DFT results

r²SCAN predicts that CoMn4N4 (I4/mmm) has an E_form of -0.47 eV atom⁻¹.
r²SCAN predicts that Hf4Ir2Pd2Sn2SbAs (C2) has an E_form of -0.90 eV atom⁻¹.
r²SCAN gives Hf6RhGa2 (P-62m) an E_form of -0.50 eV atom⁻¹.
r²SCAN+rVV10 predicts that CdIn4As4Te (C2/m) has an E_form of -0.30 eV atom⁻¹.
r²SCAN predicts that LaNiSb2 (P4/nmm) has an E_form of -0.84 eV atom⁻¹.
r²SCAN predicts that Ru4Ta5O18 (P4_2/mnm) has an E_form of -2.34 eV atom⁻¹.
r²SCAN gives CaLaAlGeO6 (R3) an E_form of -3.05 eV atom⁻¹.
r²SCAN predicts that V3Mn5Si16 (P222) has an E_form of -0.24 eV atom⁻¹.
r²SCAN gives iota-phase Ce7O12 an E_form of -3.75 eV atom⁻¹.
r²SCAN gives Sr4Ca9Cd4O17 (P4/mmm) an E_form of -2.59 eV atom⁻¹.
r²SCAN+rVV10 predicts that Cs5Sc12O8N8 (P2/m) has an E_form of -2.50 eV atom⁻¹.
r²SCAN predicts that Tm3Rh2Ge2 (Pbcm) has an E_form of -1.04 eV atom⁻¹.
r²SCANh predicts that Na2IrN (Cmcm) has an E_form of -0.15 eV atom⁻¹.
r²SCAN gives HfNi6Pd4ZnAl8 (I-4) an E_form of -0.66 eV atom⁻¹.
r²SCAN predicts that Co4AlGe3 (R3) has an E_form of -0.16 eV atom⁻¹.
r²SCAN predicts that MgTaCN (P4/mmm) has an E_form of -0.78 eV atom⁻¹.